DFT results

Calculations on the (001) surface of Co7Ge2 (Cmcm) with DFT (r2SCAN) yield a surface energy of 0.90 J/m2. With DFT (r2SCAN), we obtain for the (211) surface of V6TcRu (I4/mmm) a surface energy of 3.38 J/m2. With DFT (r2SCAN), we obtain for rhombohedral Ir2Si (11-23) (R-3m) a surface energy of 1.21 J/m2. Calculations on the (001) surface of SrRuGe3 (I4mm) with DFT (r2SCAN) yield a surface energy of 1.08 J/m2. With r²SCAN+rVV10, we obtain for rhombohedral Na2HgSn2F12 (01-15) (R-3) a surface energy of 0.47 J/m2. With DFT (r2SCAN), we obtain for tetragonal strontium metatantalate (001) (I4/mmm) a surface energy of 1.25 J/m2. With r²SCAN+rVV10, we obtain for orthorhombic palladium(II) disulfate (110) (Cmcm) a surface energy of 0.17 J/m2. Calculations on monoclinic RhSnCl5 (001) (P21) with DFT (r2SCAN) yield a surface energy of 0.02 J/m2. Calculations on cubic Hf4Ru7As6 (211) (Im-3m) with DFT (r2SCAN) yield a surface energy of 1.62 J/m2. With DFT (r2SCAN), we obtain for tetragonal LiTaTeO6 (210) (P42nm) a surface energy of 1.38 J/m2. Calculations on monoclinic Ti7CuAl4 (101) (Pm) with DFT (r2SCAN) yield a surface energy of 1.89 J/m2. With r²SCAN+rVV10, we obtain for orthorhombic Dy2NCl3 (210) (Pbcn) a surface energy of 0.58 J/m2.